Relaxed structures from a DFT study of a neutral S atom on Si's site in clean Si(001)-2×1, with its top two layers of Ge

They can include metastable forms and reference structures, such as a clean host or a free molecule. Learned potentials proposed many of the starting structures, and made any amorphous part.

A slab (Ge32H32SSi191), relaxed in r2SCAN+rVV10 with the first 64 atoms held:
256
Lattice="15.3748 0 0 0 15.3748 0 0 0 32.5" pbc="T T F"
H 1.133 1.922 6
H 2.711 1.922 6
H 4.977 1.922 6
H 6.554 1.922 6
H 8.82 1.922 6
H 10.398 1.922 6
H 12.664 1.922 6
H 14.242 1.922 6
H 1.133 5.766 6
H 2.711 5.766 6
H 4.977 5.766 6
H 6.554 5.766 6
H 8.82 5.766 6
H 10.398 5.766 6
H 12.664 5.766 6
H 14.242 5.766 6
H 1.133 9.609 6
H 2.711 9.609 6
H 4.977 9.609 6
H 6.554 9.609 6
H 8.82 9.609 6
H 10.398 9.609 6
H 12.664 9.609 6
H 14.242 9.609 6
H 1.133 13.453 6
H 2.711 13.453 6
H 4.977 13.453 6
H 6.554 13.453 6
H 8.82 13.453 6
H 10.398 13.453 6
H 12.664 13.453 6
H 14.242 13.453 6
Si 0 1.922 6.968
Si 3.844 1.922 6.968
Si 7.687 1.922 6.968
Si 11.531 1.922 6.968
Si 0 5.766 6.968
Si 3.844 5.766 6.968
Si 7.687 5.766 6.968
Si 11.531 5.766 6.968
Si 0 9.609 6.968
Si 3.844 9.609 6.968
Si 7.687 9.609 6.968
Si 11.531 9.609 6.968
Si 0 13.453 6.968
Si 3.844 13.453 6.968
Si 7.687 13.453 6.968
Si 11.531 13.453 6.968
Si 0 0 8.327
Si 3.844 0 8.327
Si 7.687 0 8.327
Si 11.531 0 8.327
Si 0 3.844 8.327
Si 3.844 3.844 8.327
Si 7.687 3.844 8.327
Si 11.531 3.844 8.327
Si 0 7.687 8.327
Si 3.844 7.687 8.327
Si 7.687 7.687 8.327
Si 11.531 7.687 8.327
Si 0 11.531 8.327
Si 3.844 11.531 8.327
Si 7.687 11.531 8.327
Si 11.531 11.531 8.327
Si 1.922 -0.001 9.682
Si 5.766 -0.001 9.687
Si 9.609 -0.001 9.681
Si 1.922 3.843 9.682
Si 5.765 3.843 9.687
Si 9.609 3.843 9.682
Si 13.453 3.843 9.687
Si 1.922 7.688 9.682
Si 5.766 7.688 9.687
Si 9.609 7.688 9.682
Si 13.453 7.688 9.687
Si 1.922 11.532 9.682
Si 5.765 11.532 9.687
Si 9.609 11.532 9.682
Si 13.453 11.533 9.687
Si 13.453 15.373 9.687
Si 1.922 1.921 11.037
Si 5.766 1.921 11.046
Si 9.61 1.921 11.037
Si 13.453 1.92 11.046
Si 1.921 5.766 11.038
Si 5.766 5.766 11.047
Si 9.61 5.765 11.038
Si 13.453 5.766 11.047
Si 1.921 9.61 11.037
Si 5.765 9.61 11.046
Si 9.609 9.61 11.037
Si 13.453 9.611 11.046
Si 1.922 13.453 11.04
Si 5.766 13.453 11.049
Si 9.609 13.453 11.039
Si 13.453 13.453 11.05
Si 0.005 1.919 12.4
Si 3.838 1.92 12.4
Si 7.694 1.92 12.399
Si 11.526 1.919 12.4
Si 0.005 5.765 12.402
Si 3.838 5.766 12.401
Si 7.693 5.765 12.401
Si 11.526 5.766 12.402
Si 0.005 9.612 12.4
Si 3.837 9.611 12.399
Si 7.693 9.611 12.4
Si 11.526 9.612 12.4
Si 0.007 13.453 12.404
Si 3.839 13.454 12.404
Si 7.692 13.452 12.404
Si 11.524 13.453 12.404
Si 0.011 0 13.764
Si 3.835 0.002 13.764
Si 7.696 0 13.762
Si 11.523 -0.001 13.763
Si 0.008 3.84 13.758
Si 3.836 3.842 13.757
Si 7.7 3.841 13.758
Si 11.527 3.84 13.757
Si 0.004 7.691 13.757
Si 3.831 7.69 13.758
Si 7.695 7.689 13.757
Si 11.523 7.691 13.758
Si 0.008 11.532 13.763
Si 3.835 11.531 13.762
Si 7.696 11.53 13.764
Si 11.52 11.531 13.764
Si 1.924 0.002 15.145
Si 5.766 0.001 15.105
Si 1.922 3.839 15.132
Si 5.768 3.839 15.096
Si 9.615 3.838 15.132
Si 13.455 3.839 15.102
Si 1.916 7.693 15.132
Si 5.763 7.692 15.096
Si 9.609 7.692 15.132
Si 13.451 7.692 15.102
Si 1.923 11.534 15.139
Si 5.765 11.53 15.105
Si 9.607 11.528 15.145
Si 13.451 11.533 15.103
Si 9.608 15.372 15.139
Si 13.455 15.373 15.103
Si 5.765 5.765 16.436
Si 13.453 5.765 16.445
Si 1.926 1.927 16.513
Si 5.77 1.924 16.459
Si 9.619 1.92 16.505
Si 13.461 1.917 16.456
Si 1.909 5.765 16.487
Si 9.622 5.766 16.487
Si 1.912 9.611 16.505
Si 5.761 9.608 16.459
Si 9.604 9.604 16.513
Si 13.444 9.614 16.456
Si 1.923 13.454 16.51
Si 5.766 13.453 16.454
Si 9.608 13.452 16.51
Si 13.453 13.453 16.458
Si 7.668 1.917 17.839
Si 11.567 1.908 17.84
Si 15.354 1.927 17.848
Si 3.862 5.765 17.805
Si 7.669 5.766 17.805
Si 11.562 5.766 17.832
Si 15.344 5.765 17.832
Si 3.863 9.614 17.839
Si 11.551 9.604 17.848
Si 15.339 9.623 17.84
Si 7.657 13.45 17.841
Si 3.874 13.456 17.841
Si 11.557 13.452 17.843
Si 15.349 13.454 17.842
Si 3.879 1.918 17.851
Si 7.652 9.613 17.851
Si 15.348 0 19.202
Si 11.589 3.839 19.178
Si 3.869 3.865 19.185
Si 7.686 3.863 19.177
Si 15.332 3.853 19.206
Si 3.845 7.668 19.177
Si 7.661 7.666 19.185
Si 11.574 7.677 19.206
Si 15.316 7.692 19.178
Si 3.872 11.534 19.199
Si 7.639 11.534 19.214
Si 11.558 11.531 19.202
Si 15.326 11.54 19.213
Si 3.893 15.372 19.214
Si 7.659 15.372 19.199
Si 11.58 15.366 19.213
Si 1.921 3.846 20.484
Si 9.642 3.837 20.463
Si 1.889 7.694 20.462
Si 9.609 7.684 20.485
Si 1.918 11.541 20.489
Si 9.601 11.535 20.491
Si 1.93 15.371 20.491
Si 9.613 15.365 20.489
Si 5.785 0.025 20.641
Si 13.473 0 20.646
Si 5.781 3.852 20.567
Si 13.446 3.851 20.646
Si 5.749 7.68 20.565
Si 13.46 7.68 20.646
Si 5.746 11.506 20.642
Si 13.433 11.532 20.646
Si 1.925 1.925 21.807
Si 9.621 1.924 21.79
Si 9.682 5.749 21.79
Si 1.849 5.782 21.788
Si 1.909 9.607 21.789
Si 9.606 9.606 21.807
Si 1.921 13.456 21.84
Si 9.61 13.45 21.84
S 5.764 5.766 21.873
Si 13.444 1.928 22.019
Si 5.779 1.968 22.036
Si 13.453 5.766 22.044
Si 5.752 9.563 22.035
Si 13.461 9.604 22.018
Si 5.766 13.453 22.026
Si 13.453 13.453 22.028
Ge 3.782 1.858 23.344
Ge 11.445 1.856 23.329
Ge 0.062 2.024 23.343
Ge 7.783 2.007 23.338
Ge 3.748 9.523 23.337
Ge 11.469 9.508 23.343
Ge 0.085 9.675 23.329
Ge 7.75 9.671 23.345
Ge 7.928 5.483 23.412
Ge 0.056 5.596 23.375
Ge 11.477 5.936 23.375
Ge 3.605 6.046 23.407
Ge 0.048 13.281 23.383
Ge 7.733 13.263 23.38
Ge 3.799 13.642 23.381
Ge 11.483 13.625 23.383
Ge 2.828 3.893 24.204
Ge 8.705 7.637 24.205
Ge 2.851 11.589 24.186
Ge 10.553 11.562 24.191
Ge 0.978 15.345 24.191
Ge 8.68 15.316 24.187
Ge 10.577 3.894 24.332
Ge 0.956 7.638 24.33
Ge 3.341 0.068 25.045
Ge 11.03 0.066 25.033
Ge 0.501 11.465 25.032
Ge 8.19 11.462 25.045
Ge 8.192 3.712 25.136
Ge 0.483 3.79 25.06
Ge 11.05 7.742 25.06
Ge 3.341 7.816 25.133

A slab (Ge32H32SSi191), relaxed in r2SCAN+rVV10 with the first 64 atoms held:
256
Lattice="15.3748 0 0 0 15.3748 0 0 0 32.5" pbc="T T F"
H 1.133 1.922 6
H 2.711 1.922 6
H 4.977 1.922 6
H 6.554 1.922 6
H 8.82 1.922 6
H 10.398 1.922 6
H 12.664 1.922 6
H 14.242 1.922 6
H 1.133 5.766 6
H 2.711 5.766 6
H 4.977 5.766 6
H 6.554 5.766 6
H 8.82 5.766 6
H 10.398 5.766 6
H 12.664 5.766 6
H 14.242 5.766 6
H 1.133 9.609 6
H 2.711 9.609 6
H 4.977 9.609 6
H 6.554 9.609 6
H 8.82 9.609 6
H 10.398 9.609 6
H 12.664 9.609 6
H 14.242 9.609 6
H 1.133 13.453 6
H 2.711 13.453 6
H 4.977 13.453 6
H 6.554 13.453 6
H 8.82 13.453 6
H 10.398 13.453 6
H 12.664 13.453 6
H 14.242 13.453 6
Si 0 1.922 6.968
Si 3.844 1.922 6.968
Si 7.687 1.922 6.968
Si 11.531 1.922 6.968
Si 0 5.766 6.968
Si 3.844 5.766 6.968
Si 7.687 5.766 6.968
Si 11.531 5.766 6.968
Si 0 9.609 6.968
Si 3.844 9.609 6.968
Si 7.687 9.609 6.968
Si 11.531 9.609 6.968
Si 0 13.453 6.968
Si 3.844 13.453 6.968
Si 7.687 13.453 6.968
Si 11.531 13.453 6.968
Si 0 0 8.327
Si 3.844 0 8.327
Si 7.687 0 8.327
Si 11.531 0 8.327
Si 0 3.844 8.327
Si 3.844 3.844 8.327
Si 7.687 3.844 8.327
Si 11.531 3.844 8.327
Si 0 7.687 8.327
Si 3.844 7.687 8.327
Si 7.687 7.687 8.327
Si 11.531 7.687 8.327
Si 0 11.531 8.327
Si 3.844 11.531 8.327
Si 7.687 11.531 8.327
Si 11.531 11.531 8.327
Si 1.922 -0.001 9.681
Si 5.766 -0.001 9.687
Si 9.609 -0.001 9.681
Si 1.922 3.843 9.682
Si 5.766 3.843 9.687
Si 9.609 3.844 9.682
Si 13.453 3.843 9.687
Si 1.922 7.688 9.682
Si 5.766 7.688 9.687
Si 9.609 7.688 9.682
Si 13.453 7.688 9.687
Si 1.922 11.532 9.681
Si 5.765 11.532 9.687
Si 9.609 11.532 9.681
Si 13.453 11.533 9.687
Si 13.453 15.373 9.687
Si 1.921 1.921 11.037
Si 5.766 1.921 11.047
Si 9.61 1.921 11.036
Si 13.453 1.92 11.046
Si 1.921 5.765 11.038
Si 5.766 5.766 11.047
Si 9.61 5.766 11.038
Si 13.453 5.766 11.047
Si 1.921 9.61 11.037
Si 5.765 9.61 11.047
Si 9.61 9.61 11.037
Si 13.453 9.611 11.046
Si 1.922 13.453 11.039
Si 5.766 13.453 11.05
Si 9.609 13.453 11.039
Si 13.453 13.453 11.051
Si 0.005 1.918 12.4
Si 3.838 1.92 12.399
Si 7.695 1.919 12.399
Si 11.526 1.919 12.4
Si 0.005 5.765 12.402
Si 3.837 5.766 12.401
Si 7.694 5.765 12.401
Si 11.526 5.766 12.402
Si 0.005 9.612 12.4
Si 3.836 9.612 12.399
Si 7.693 9.611 12.399
Si 11.526 9.613 12.4
Si 0.007 13.452 12.405
Si 3.837 13.454 12.403
Si 7.694 13.451 12.403
Si 11.524 13.454 12.405
Si 0.011 -0.001 13.764
Si 3.834 0.002 13.763
Si 7.699 -0.001 13.761
Si 11.523 0.001 13.765
Si 0.008 3.84 13.758
Si 3.835 3.842 13.756
Si 7.701 3.841 13.757
Si 11.527 3.841 13.757
Si 0.004 7.69 13.757
Si 3.83 7.69 13.757
Si 7.696 7.689 13.756
Si 11.523 7.692 13.758
Si 0.008 11.53 13.765
Si 3.832 11.532 13.761
Si 7.697 11.529 13.763
Si 11.52 11.532 13.764
Si 1.924 0.002 15.146
Si 5.768 -0.001 15.101
Si 9.609 -0.001 15.143
Si 1.922 3.839 15.133
Si 5.769 3.838 15.093
Si 9.616 3.839 15.133
Si 13.455 3.839 15.102
Si 1.916 7.692 15.133
Si 5.762 7.693 15.093
Si 9.609 7.692 15.133
Si 13.451 7.692 15.102
Si 1.922 11.532 15.143
Si 5.763 11.532 15.101
Si 9.607 11.529 15.145
Si 13.451 11.534 15.104
Si 13.455 15.372 15.104
Si 5.766 5.765 16.432
Si 13.453 5.766 16.445
Si 1.926 1.926 16.514
Si 5.774 1.921 16.453
Si 9.619 1.923 16.508
Si 13.462 1.917 16.457
Si 1.908 5.765 16.489
Si 9.623 5.767 16.488
Si 1.912 9.608 16.508
Si 5.757 9.61 16.453
Si 9.605 9.605 16.514
Si 13.444 9.614 16.457
Si 1.921 13.454 16.511
Si 5.765 13.453 16.451
Si 9.61 13.452 16.511
Si 13.453 13.453 16.46
Si 3.885 1.913 17.844
Si 7.667 1.92 17.841
Si 11.569 1.909 17.842
Si 3.863 5.764 17.803
Si 7.668 5.767 17.803
Si 11.563 5.766 17.833
Si 15.343 5.765 17.834
Si 3.864 9.611 17.841
Si 7.647 9.618 17.843
Si 15.337 9.622 17.842
Si 11.558 13.449 17.846
Si 3.875 13.453 17.839
Si 7.656 13.453 17.839
Si 15.348 13.458 17.846
Si 15.354 1.929 17.852
Si 11.552 9.602 17.851
Si 15.344 0.004 19.208
Si 11.592 3.84 19.18
Si 3.873 3.86 19.176
Si 7.684 3.866 19.179
Si 15.332 3.855 19.211
Si 3.848 7.665 19.179
Si 7.658 7.672 19.175
Si 11.574 7.676 19.21
Si 15.314 7.691 19.181
Si 3.871 11.533 19.199
Si 7.637 11.538 19.208
Si 11.562 11.527 19.208
Si 15.327 11.542 19.213
Si 3.894 15.368 19.209
Si 7.66 15.373 19.199
Si 11.578 15.364 19.213
Si 1.931 3.844 20.476
Si 9.641 3.836 20.459
Si 1.891 7.695 20.459
Si 9.6 7.687 20.475
Si 1.918 11.535 20.489
Si 9.598 11.535 20.488
Si 1.933 15.371 20.488
Si 9.613 15.37 20.49
Si 5.784 0.023 20.638
Si 5.777 3.857 20.573
Si 5.755 7.675 20.573
Si 5.747 11.508 20.638
Si 13.465 0.005 20.652
Si 13.446 3.853 20.656
Si 13.459 7.678 20.656
Si 13.44 11.526 20.652
Si 1.92 1.926 21.805
Si 9.625 1.929 21.795
Si 1.847 5.777 21.775
Si 9.685 5.754 21.774
Si 1.906 9.602 21.794
Si 9.61 9.604 21.805
Si 1.922 13.455 21.837
Si 9.609 13.451 21.837
S 5.766 5.766 21.864
Si 13.422 1.929 22.031
Si 5.774 1.965 22.035
Si 5.757 9.567 22.035
Si 13.482 9.602 22.031
Si 5.766 13.453 22.027
Si 13.453 13.453 22.029
Si 13.452 5.765 22.063
Ge 3.774 1.862 23.347
Ge 0.052 2.014 23.335
Ge 7.777 2.008 23.332
Ge 3.754 9.524 23.331
Ge 11.479 9.517 23.335
Ge 7.757 9.67 23.347
Ge 11.422 1.892 23.353
Ge 7.959 5.48 23.441
Ge 0.078 5.622 23.376
Ge 11.453 5.908 23.376
Ge 3.571 6.051 23.444
Ge 0.108 9.64 23.352
Ge 0.047 13.275 23.386
Ge 7.733 13.267 23.382
Ge 3.798 13.641 23.382
Ge 11.484 13.631 23.386
Ge 2.812 3.888 24.23
Ge 8.719 7.644 24.227
Ge 2.845 11.588 24.184
Ge 10.553 11.567 24.189
Ge 0.978 15.34 24.189
Ge 8.686 15.32 24.185
Ge 10.606 3.901 24.493
Ge 0.925 7.63 24.489
Ge 3.343 0.068 25.045
Ge 11.035 0.074 25.032
Ge 0.457 3.789 25.039
Ge 11.073 7.741 25.039
Ge 0.495 11.457 25.032
Ge 8.188 11.464 25.045
Ge 8.127 3.705 25.146
Ge 3.403 7.829 25.147

A slab (Ge32H32SSi191), relaxed in r2SCAN+rVV10 with the first 64 atoms held:
256
Lattice="15.3748 0 0 0 15.3748 0 0 0 32.5" pbc="T T F"
H 1.133 1.922 6
H 2.711 1.922 6
H 4.977 1.922 6
H 6.554 1.922 6
H 8.82 1.922 6
H 10.398 1.922 6
H 12.664 1.922 6
H 14.242 1.922 6
H 1.133 5.766 6
H 2.711 5.766 6
H 4.977 5.766 6
H 6.554 5.766 6
H 8.82 5.766 6
H 10.398 5.766 6
H 12.664 5.766 6
H 14.242 5.766 6
H 1.133 9.609 6
H 2.711 9.609 6
H 4.977 9.609 6
H 6.554 9.609 6
H 8.82 9.609 6
H 10.398 9.609 6
H 12.664 9.609 6
H 14.242 9.609 6
H 1.133 13.453 6
H 2.711 13.453 6
H 4.977 13.453 6
H 6.554 13.453 6
H 8.82 13.453 6
H 10.398 13.453 6
H 12.664 13.453 6
H 14.242 13.453 6
Si 0 1.922 6.968
Si 3.844 1.922 6.968
Si 7.687 1.922 6.968
Si 11.531 1.922 6.968
Si 0 5.766 6.968
Si 3.844 5.766 6.968
Si 7.687 5.766 6.968
Si 11.531 5.766 6.968
Si 0 9.609 6.968
Si 3.844 9.609 6.968
Si 7.687 9.609 6.968
Si 11.531 9.609 6.968
Si 0 13.453 6.968
Si 3.844 13.453 6.968
Si 7.687 13.453 6.968
Si 11.531 13.453 6.968
Si 0 0 8.327
Si 3.844 0 8.327
Si 7.687 0 8.327
Si 11.531 0 8.327
Si 0 3.844 8.327
Si 3.844 3.844 8.327
Si 7.687 3.844 8.327
Si 11.531 3.844 8.327
Si 0 7.687 8.327
Si 3.844 7.687 8.327
Si 7.687 7.687 8.327
Si 11.531 7.687 8.327
Si 0 11.531 8.327
Si 3.844 11.531 8.327
Si 7.687 11.531 8.327
Si 11.531 11.531 8.327
Si 1.922 -0.001 9.681
Si 5.765 -0.001 9.687
Si 9.609 -0.001 9.682
Si 13.453 -0.002 9.687
Si 1.922 3.844 9.682
Si 5.766 3.843 9.687
Si 9.609 3.843 9.682
Si 13.453 3.843 9.687
Si 1.922 7.688 9.682
Si 5.765 7.688 9.687
Si 9.609 7.688 9.682
Si 13.453 7.688 9.687
Si 1.922 11.532 9.682
Si 5.766 11.532 9.687
Si 9.609 11.532 9.681
Si 13.453 11.533 9.687
Si 1.921 1.921 11.037
Si 5.765 1.921 11.047
Si 9.609 1.921 11.037
Si 13.453 1.92 11.046
Si 1.921 5.766 11.038
Si 5.766 5.766 11.047
Si 9.61 5.766 11.038
Si 13.453 5.766 11.047
Si 1.922 9.61 11.037
Si 5.766 9.61 11.047
Si 9.61 9.61 11.037
Si 13.453 9.611 11.046
Si 1.922 13.453 11.039
Si 5.766 13.453 11.049
Si 9.609 13.453 11.039
Si 13.453 13.453 11.05
Si 0.005 1.919 12.4
Si 3.837 1.92 12.4
Si 7.693 1.92 12.4
Si 11.526 1.919 12.4
Si 0.005 5.766 12.402
Si 3.838 5.766 12.401
Si 7.693 5.766 12.401
Si 11.526 5.766 12.402
Si 0.005 9.612 12.4
Si 3.838 9.612 12.4
Si 7.694 9.611 12.4
Si 11.526 9.612 12.4
Si 0.007 13.453 12.404
Si 3.839 13.453 12.404
Si 7.693 13.453 12.404
Si 11.524 13.453 12.404
Si 0.008 -0.001 13.763
Si 3.835 0.001 13.762
Si 7.696 0.001 13.764
Si 11.52 0 13.764
Si 0.004 3.84 13.757
Si 3.831 3.842 13.758
Si 7.695 3.842 13.757
Si 11.523 3.841 13.758
Si 0.008 7.69 13.758
Si 3.836 7.69 13.757
Si 7.7 7.689 13.758
Si 11.527 7.691 13.757
Si 0.011 11.531 13.764
Si 3.835 11.53 13.764
Si 7.696 11.53 13.762
Si 11.523 11.532 13.763
Si 5.765 0.001 15.104
Si 9.607 0.002 15.145
Si 1.916 3.839 15.132
Si 5.763 3.839 15.096
Si 9.609 3.839 15.132
Si 13.451 3.839 15.101
Si 1.923 7.692 15.132
Si 5.768 7.692 15.096
Si 9.615 7.692 15.133
Si 13.455 7.692 15.101
Si 1.924 11.529 15.145
Si 5.767 11.53 15.105
Si 9.608 11.533 15.14
Si 13.455 11.534 15.103
Si 1.923 15.372 15.14
Si 13.45 15.372 15.103
Si 5.766 5.766 16.437
Si 13.453 5.766 16.445
Si 1.912 1.92 16.505
Si 5.761 1.924 16.457
Si 9.604 1.926 16.513
Si 13.444 1.917 16.455
Si 1.909 5.766 16.488
Si 9.622 5.765 16.488
Si 1.927 9.605 16.513
Si 5.771 9.607 16.457
Si 9.619 9.61 16.506
Si 13.462 9.614 16.455
Si 1.924 13.452 16.51
Si 5.766 13.453 16.455
Si 9.608 13.453 16.51
Si 13.453 13.453 16.459
Si 3.863 1.917 17.838
Si 7.651 1.918 17.85
Si 11.552 1.927 17.848
Si 15.338 1.908 17.839
Si 3.862 5.766 17.806
Si 7.669 5.765 17.806
Si 11.562 5.765 17.833
Si 15.344 5.766 17.832
Si 3.88 9.613 17.849
Si 7.668 9.613 17.84
Si 11.568 9.623 17.839
Si 15.354 9.605 17.848
Si 3.875 13.451 17.842
Si 7.657 13.455 17.842
Si 11.556 13.454 17.843
Si 15.35 13.452 17.843
Si 3.874 -0.001 19.2
Si 11.558 0.001 19.202
Si 15.315 3.839 19.177
Si 3.845 3.862 19.177
Si 7.661 3.864 19.184
Si 11.573 3.853 19.207
Si 3.869 7.668 19.184
Si 7.685 7.668 19.179
Si 11.59 7.692 19.178
Si 15.332 7.679 19.206
Si 3.893 11.533 19.213
Si 7.658 11.533 19.2
Si 11.578 11.539 19.213
Si 15.348 11.53 19.202
Si 7.639 15.373 19.213
Si 15.328 15.367 19.212
Si 1.888 3.834 20.461
Si 9.609 3.844 20.485
Si 1.922 7.688 20.483
Si 9.643 7.696 20.463
Si 1.932 11.535 20.49
Si 9.611 11.54 20.49
Si 1.92 15.366 20.489
Si 9.6 15.371 20.49
Si 5.748 0.026 20.643
Si 13.435 0.001 20.644
Si 5.749 3.856 20.566
Si 13.459 3.852 20.647
Si 5.781 7.675 20.568
Si 13.447 7.679 20.647
Si 5.785 11.506 20.643
Si 13.472 11.53 20.645
Si 1.907 1.925 21.794
Si 9.606 1.924 21.811
Si 1.847 5.749 21.782
Si 9.686 5.782 21.786
Si 1.927 9.607 21.811
Si 9.625 9.606 21.794
Si 1.924 13.451 21.837
Si 9.608 13.455 21.837
S 5.764 5.765 21.86
Si 13.463 1.927 22.019
Si 5.755 1.972 22.039
Si 13.453 5.766 22.044
Si 5.78 9.559 22.039
Si 13.444 9.603 22.02
Si 5.766 13.453 22.024
Si 13.453 13.453 22.025
Ge 0.085 1.854 23.336
Ge 3.749 2.018 23.34
Ge 11.474 2.026 23.346
Ge 0.059 9.504 23.346
Ge 7.784 9.513 23.342
Ge 11.447 9.675 23.336
Ge 7.751 1.86 23.352
Ge 3.595 5.486 23.406
Ge 11.474 5.601 23.372
Ge 0.059 5.93 23.37
Ge 7.941 6.051 23.415
Ge 3.783 9.676 23.351
Ge 3.8 13.27 23.38
Ge 11.483 13.289 23.38
Ge 0.049 13.617 23.38
Ge 7.732 13.638 23.381
Ge 8.718 3.895 24.209
Ge 2.819 7.64 24.205
Ge 0.978 11.556 24.193
Ge 8.678 11.583 24.186
Ge 2.855 15.324 24.187
Ge 10.554 15.35 24.193
Ge 0.95 3.892 24.347
Ge 10.586 7.638 24.357
Ge 0.5 0.057 25.03
Ge 8.188 0.064 25.046
Ge 3.344 11.47 25.046
Ge 11.032 11.473 25.029
Ge 3.34 3.723 25.139
Ge 11.062 3.794 25.06
Ge 0.475 7.736 25.059
Ge 8.196 7.814 25.146
